Simulation summary

## h-BN [P6$_{3}$/mmc], complex formed by an Al substitutional on B and an Al substitutional on B, at the measured lattice, charge +1, spin 1/2, about C2 symmetry, nucleus: B with 3 N at 1.43 to 1.47 Å, 3.89 Å from the atom with the most spin, mean of 2 alike
PBEsol on HSE06 geometries results
isotropic ¹¹B hyperfine coupling constant: 1.78 MHz
¹¹B anisotropic hyperfine constant b (A∥ = a + 2b): 1.67 MHz
C$_{Q}$(¹¹B): 3.42 MHz
spin density integrated over the atom's Voronoi cell: 0.007 electrons